Formula & System & Method & Remark & Energy change on moving the solute from a substitutional site in bulk Ru to the segregation site [eV] \\
\hline
Zn solute at the (10-11)[1-210] symmetrical tilt grain boundary in hcp Ru & substitutional at a Ru site 2.3 Å from the GB plane, one solute per 0.66 nm² & DFT (r2SCAN) & this method missed its lab check & -0.22 \\